Simulation summary

r2SCAN + spin-orbit coupling gives electrons in SrAg2F8 in I422 a Seebeck coefficient at 900 K (doping 1e+18 per cm³) of -829 μV/K, a Seebeck coefficient at 900 K (doping 1e+19 per cm³) of -630 μV/K, a Seebeck coefficient at 900 K (doping 1e+20 per cm³) of -432 μV/K and a Seebeck coefficient at 900 K (doping 1e+21 per cm³) of -233 μV/K.

HSE06 + spin-orbit coupling predicts that electrons in AgCdAlTe3 in Cm has a Seebeck coefficient at 900 K (doping 1e+18 per cm³) of -460 μV/K, a Seebeck coefficient at 900 K (doping 1e+19 per cm³) of -280 μV/K and a Seebeck coefficient at 900 K (doping 1e+20 per cm³) of -173 μV/K.

r2SCAN + spin-orbit coupling gives electrons in Lu6WO12 in R-3 (remark: The electrons are so heavy that they may hop rather than move in bands, which the calculation assumes) a Seebeck coefficient at 900 K (doping 1e+18 per cm³) of -789 μV/K, a Seebeck coefficient at 900 K (doping 1e+19 per cm³) of -590 μV/K, a Seebeck coefficient at 900 K (doping 1e+20 per cm³) of -391 μV/K and a Seebeck coefficient at 900 K (doping 1e+21 per cm³) of -188 μV/K.

HSE06 + spin-orbit coupling gives electrons in Y6SeO12 in R-3 a Seebeck coefficient at 900 K (doping 1e+18 per cm³) of -642 μV/K, a Seebeck coefficient at 900 K (doping 1e+19 per cm³) of -444 μV/K, a Seebeck coefficient at 900 K (doping 1e+20 per cm³) of -252 μV/K and a Seebeck coefficient at 900 K (doping 1e+21 per cm³) of -92 μV/K.

HSE06 + spin-orbit coupling gives n-type conduction in InAlP₂ in I4̄2d, no. 122 a Seebeck coefficient at 900 K (doping 1e+18 per cm³) of -618 μV/K, a Seebeck coefficient at 900 K (doping 1e+19 per cm³) of -422 μV/K, a Seebeck coefficient at 900 K (doping 1e+20 per cm³) of -243 μV/K and a Seebeck coefficient at 900 K (doping 1e+21 per cm³) of -112 μV/K.

r2SCAN + spin-orbit coupling gives electrons in Mg2CdO3 in Cc a Seebeck coefficient at 900 K (doping 1e+18 per cm³) of -492 μV/K, a Seebeck coefficient at 900 K (doping 1e+19 per cm³) of -297 μV/K and a Seebeck coefficient at 900 K (doping 1e+20 per cm³) of -125 μV/K.

r2SCAN + spin-orbit coupling predicts that n-type conduction in CuBSeS in I2₁2₁2₁, no. 24 has a Seebeck coefficient at 900 K (doping 1e+18 per cm³) of -630 μV/K, a Seebeck coefficient at 900 K (doping 1e+19 per cm³) of -432 μV/K, a Seebeck coefficient at 900 K (doping 1e+20 per cm³) of -240 μV/K and a Seebeck coefficient at 900 K (doping 1e+21 per cm³) of -90 μV/K.

r2SCAN + spin-orbit coupling gives p-type transport in beta-magnesium silver antimonide (remark: The undoped crystal's own electrons and holes change the coefficient by 10 μV/K or more up to 10²¹ per cm³ at 300 K, up to 10²¹ at 600 K and up to 10²¹ at 900 K, and the second set's often at heavier doping and lower temperature too. Those values hang on the overlap, and on giving electrons and holes the same relaxation time. r2SCAN can close a real gap. HSE06 gives these bands no gap) a Seebeck coefficient at 900 K (doping 1e+18 per cm³) of 15 μV/K, a Seebeck coefficient at 900 K (doping 1e+19 per cm³) of 15 μV/K, a Seebeck coefficient at 900 K (doping 1e+20 per cm³) of 18 μV/K and a Seebeck coefficient at 900 K (doping 1e+21 per cm³) of 32 μV/K.

HSE06 + spin-orbit coupling gives p-type transport in Zr(AsO₄)F in C2/m, no. 12 (remark: The holes are so heavy that they may hop rather than move in bands, which the calculation assumes) a Seebeck coefficient at 900 K (doping 1e+18 per cm³) of 869 μV/K, a Seebeck coefficient at 900 K (doping 1e+19 per cm³) of 671 μV/K, a Seebeck coefficient at 900 K (doping 1e+20 per cm³) of 472 μV/K and a Seebeck coefficient at 900 K (doping 1e+21 per cm³) of 274 μV/K.

HSE06 + spin-orbit coupling predicts that p-type transport in K₂TiS₃ in C2/c, no. 15 has a Seebeck coefficient at 900 K (doping 1e+18 per cm³) of 713 μV/K, a Seebeck coefficient at 900 K (doping 1e+19 per cm³) of 514 μV/K, a Seebeck coefficient at 900 K (doping 1e+20 per cm³) of 317 μV/K and a Seebeck coefficient at 900 K (doping 1e+21 per cm³) of 131 μV/K.

HSE06 + spin-orbit coupling predicts that p-type transport in B₂S₂O₉ in C2, no. 5 has a Seebeck coefficient at 900 K (doping 1e+18 per cm³) of 843 μV/K, a Seebeck coefficient at 900 K (doping 1e+19 per cm³) of 644 μV/K, a Seebeck coefficient at 900 K (doping 1e+20 per cm³) of 446 μV/K and a Seebeck coefficient at 900 K (doping 1e+21 per cm³) of 250 μV/K.

HSE06 + spin-orbit coupling gives n-type conduction in orthorhombic bismuth vanadium tetraoxide a Seebeck coefficient at 900 K (doping 1e+18 per cm³) of -825 μV/K, a Seebeck coefficient at 900 K (doping 1e+19 per cm³) of -627 μV/K, a Seebeck coefficient at 900 K (doping 1e+20 per cm³) of -428 μV/K and a Seebeck coefficient at 900 K (doping 1e+21 per cm³) of -230 μV/K.

HSE06 + spin-orbit coupling gives n-type conduction in Ca₃MoO₆ in R3̄, no. 148 a Seebeck coefficient at 900 K (doping 1e+18 per cm³) of -795 μV/K, a Seebeck coefficient at 900 K (doping 1e+19 per cm³) of -597 μV/K, a Seebeck coefficient at 900 K (doping 1e+20 per cm³) of -398 μV/K and a Seebeck coefficient at 900 K (doping 1e+21 per cm³) of -202 μV/K.

HSE06 + spin-orbit coupling predicts that electrons in SrSe2O5 in P-1 has a Seebeck coefficient at 900 K (doping 1e+18 per cm³) of -738 μV/K, a Seebeck coefficient at 900 K (doping 1e+19 per cm³) of -539 μV/K, a Seebeck coefficient at 900 K (doping 1e+20 per cm³) of -341 μV/K and a Seebeck coefficient at 900 K (doping 1e+21 per cm³) of -145 μV/K.

HSE06 + spin-orbit coupling predicts that n-type conduction in InGa₃O₆ in Cm, no. 8 has a Seebeck coefficient at 900 K (doping 1e+18 per cm³) of -467 μV/K, a Seebeck coefficient at 900 K (doping 1e+19 per cm³) of -272 μV/K and a Seebeck coefficient at 900 K (doping 1e+20 per cm³) of -106 μV/K.

HSE06 + spin-orbit coupling gives n-type conduction in Ba₃TiS₅ in I4/mcm, no. 140 a Seebeck coefficient at 900 K (doping 1e+18 per cm³) of -714 μV/K, a Seebeck coefficient at 900 K (doping 1e+19 per cm³) of -516 μV/K, a Seebeck coefficient at 900 K (doping 1e+20 per cm³) of -318 μV/K and a Seebeck coefficient at 900 K (doping 1e+21 per cm³) of -118 μV/K.

r2SCAN + spin-orbit coupling gives n-type conduction in C₆H₆CuN₅ in Pmmn, no. 59 a Seebeck coefficient at 900 K (doping 1e+18 per cm³) of -783 μV/K, a Seebeck coefficient at 900 K (doping 1e+19 per cm³) of -584 μV/K, a Seebeck coefficient at 900 K (doping 1e+20 per cm³) of -386 μV/K and a Seebeck coefficient at 900 K (doping 1e+21 per cm³) of -192 μV/K.

HSE06 + spin-orbit coupling predicts that p-type transport in Ba₄RhSbO₈ in Cmmm, no. 65 has a Seebeck coefficient at 900 K (doping 1e+18 per cm³) of 784 μV/K, a Seebeck coefficient at 900 K (doping 1e+19 per cm³) of 586 μV/K, a Seebeck coefficient at 900 K (doping 1e+20 per cm³) of 388 μV/K and a Seebeck coefficient at 900 K (doping 1e+21 per cm³) of 194 μV/K.

r2SCAN + spin-orbit coupling predicts that p-type transport in antiperovskite rubidium auride oxide (remark: The undoped crystal's own electrons and holes change the coefficient by 10 μV/K or more up to 10¹⁹ per cm³ at 300 K, up to 10²⁰ at 600 K and up to 10²¹ at 900 K, and the second set's often at heavier doping and lower temperature too. Those values, of which some even have their sign reversed, hang on the gap, and on giving electrons and holes the same relaxation time. r2SCAN usually makes a gap too narrow. HSE06 gives these bands a gap of 0.94 eV) has a Seebeck coefficient at 900 K (doping 1e+18 per cm³) of -73 μV/K, a Seebeck coefficient at 900 K (doping 1e+19 per cm³) of -67 μV/K, a Seebeck coefficient at 900 K (doping 1e+20 per cm³) of 6 μV/K and a Seebeck coefficient at 900 K (doping 1e+21 per cm³) of 222 μV/K.

r2SCAN + spin-orbit coupling gives n-type conduction in Cu₂MoO₄ in Fddd, no. 70 a Seebeck coefficient at 900 K (doping 1e+18 per cm³) of -818 μV/K, a Seebeck coefficient at 900 K (doping 1e+19 per cm³) of -624 μV/K, a Seebeck coefficient at 900 K (doping 1e+20 per cm³) of -426 μV/K and a Seebeck coefficient at 900 K (doping 1e+21 per cm³) of -230 μV/K.

r2SCAN + spin-orbit coupling gives n-type conduction in BaCaPb in Pnma, no. 62 (remark: The undoped crystal's own electrons and holes change the coefficient by 10 μV/K or more up to 10¹⁹ per cm³ at 600 K and up to 10²⁰ at 900 K, and the second set's often at heavier doping and lower temperature too. Those values hang on the gap, and on giving electrons and holes the same relaxation time. r2SCAN usually makes a gap too narrow. HSE06 gives these bands a gap of 0.38 eV) a Seebeck coefficient at 900 K (doping 1e+18 per cm³) of -104 μV/K, a Seebeck coefficient at 900 K (doping 1e+19 per cm³) of -147 μV/K, a Seebeck coefficient at 900 K (doping 1e+20 per cm³) of -189 μV/K and a Seebeck coefficient at 900 K (doping 1e+21 per cm³) of -100 μV/K.

r2SCAN + spin-orbit coupling predicts that n-type conduction in ZnTaO₃ in P1̄, no. 2 has a Seebeck coefficient at 900 K (doping 1e+18 per cm³) of -674 μV/K, a Seebeck coefficient at 900 K (doping 1e+19 per cm³) of -476 μV/K, a Seebeck coefficient at 900 K (doping 1e+20 per cm³) of -285 μV/K and a Seebeck coefficient at 900 K (doping 1e+21 per cm³) of -125 μV/K.

HSE06 + spin-orbit coupling gives p-type transport in rock-salt yttrium monobismuthide a Seebeck coefficient at 900 K (doping 1e+18 per cm³) of -19 μV/K, a Seebeck coefficient at 900 K (doping 1e+19 per cm³) of -19 μV/K, a Seebeck coefficient at 900 K (doping 1e+20 per cm³) of -18 μV/K and a Seebeck coefficient at 900 K (doping 1e+21 per cm³) of -1 μV/K.

r2SCAN + spin-orbit coupling gives electrons in C14H10CdN6S2 in P-1 a Seebeck coefficient at 900 K (doping 1e+18 per cm³) of -721 μV/K, a Seebeck coefficient at 900 K (doping 1e+19 per cm³) of -523 μV/K, a Seebeck coefficient at 900 K (doping 1e+20 per cm³) of -323 μV/K and a Seebeck coefficient at 900 K (doping 1e+21 per cm³) of -112 μV/K.